{"compound": "CsCl-type AlPd", "system": "[110], [001] shear strain component = +2.25%", "method": "MEAM (force field)", "remark": "without LO-TO splitting", "highest zone-center phonon [cm⁻¹]": 271}
{"compound": "CuBa2O2F", "space_group": "R-3m, no. 166", "method": "AM05", "mean electronic relative permittivity": 3.630, "long-wavelength refractive index (mean over directions)": 1.905, "birefringence (extraordinary less ordinary index)": -0.124}
{"compound": "Mg2CaP2O8", "space_group": "P-3, no. 147", "method": "mBEEF", "calculated band gap [eV]": 5.8}
{"compound": "Cs2ZnF5", "space_group": "P4/mmm", "system": "-1% biaxial strain in the (001) plane", "method": "DFT (LDA)", "energy relative to the unstrained cell [meV/atom]": 0.461, "mean in-plane stress, positive in tension [GPa]": -0.436}